Computed values

HSE06 hybrid DFT gives Nb substituting for Hf in HfZrSn in P31m (1 in 9) an average DOS within approximately ±0.4 eV of the Fermi level of 0.387 states/eV per atom.
HSE06+D3(BJ) gives a 2D sheet of Fe2 Te1 in P-3m1, #164 (2 layers) (remark: doubtful) a workfunction of 4.11 eV.
r2SCAN meta-GGA gives the (100) facet of As1 Ba1 Mn2 P1 in I4mm, #107 (5.7 Å film) a net magnetic moment μ of 1.06 μB per atom.
r2SCAN meta-GGA predicts that a Cl dopant on a F site (Cl$_{F}$) in elpasolite-type K$_{2}$LiFeF$_{6}$ (1 in 24) has a ΔE$_{sub}$ of 2.75 eV.
GGA-PBEsol predicts that GdPd2In in Fm-3m has an average DOS within approximately ±0.4 eV of the Fermi level of 0.594 states/eV per atom, an electron spin polarization in an energy window around E$_{F}$ of -4.01 % and a largest on-site spin moment of 6.995 μ_B.
r2SCAN meta-GGA predicts that Ti substituting for V (site 5 of 5) in V5O12 in P1 (20% Ti) has a calculated largest energy gap near the Fermi level of 2.246 eV and a calculated HOMO-LUMO gap of 2.246 eV.
MACE-MPA-0 (machine-learned potential) gives an In dopant on a Sn site (In$_{Sn}$) (site 1 of 7) in Ge6 Si3 Sn7 in Pm, #6 (1 in 14) a ΔE$_{sub}$ of 0.28 eV.
GGA-PBEsol predicts that NiRhAl4 in P4/mmm has a transverse sound velocity v$_{t}$ of the polycrystalline aggregate of 3.114 km/s and a θ$_{D}$ from the mean sound velocity of 415.7 K.
r2SCAN+D3(BJ) gives a 2D sheet of S1 V2 in P4/nmm, #129 (3 layers) a workfunction of 4.36 eV.
N12 predicts that a (010) film of SrAg2In5 (about 12 Å thick (on the ordered crystal's own axes), with Pb for the outermost In) has a workfunction of 3.27 eV.
r2SCAN+SOC gives a neutral Sb monovacancy (V$_{Sb}$) in Cu4 Pd1 Sb1 in F-43m, #216 (24-atom cell, from the pure elements) a defect formation enthalpy ΔH$_{f}$ of 1.94 eV.
GGA-PBEsol predicts that a neutral Ti monovacancy (V$_{Ti}$) in Cu4 Rh1 Ti1 in F-43m, #216 (24-atom cell, from the pure elements) has a defect formation enthalpy ΔH$_{f}$ of 3.70 eV.
optB88-vdW gives the (010) facet of Al2 As1 Sb1 in Pmc2$_{1}$, #26 (14.4 Å film) an IP of 4.78 eV.
GGA-PBEsol predicts that an In dopant on a Hg site (In$_{Hg}$) in Br2 Hg1 O2 Sr2 in C2/m, #12 (1 in 4) has a total spin moment m$_{s}$ of the cell of 0.926 μ_B and a largest on-site spin moment of 0.175 μ_B.
r2SCAN meta-GGA gives the (100) facet of Ag1 Fe2 Pd8 in C2/m, #12 (6.6 Å film) an average DOS within approximately ±0.2 eV of the Fermi level of 0.532 states/eV per atom and an electron spin polarization in an energy window around E$_{F}$ of -41.29 %.
PBEsol+U predicts that a neutral O monovacancy (V$_{O}$) (site 1 of 3) in Mg3 O4 Zn1 in Imm2, #44 (32-atom cell) has a calculated largest energy gap near the Fermi level of 2.018 eV and a calculated HOMO-LUMO gap of 2.018 eV.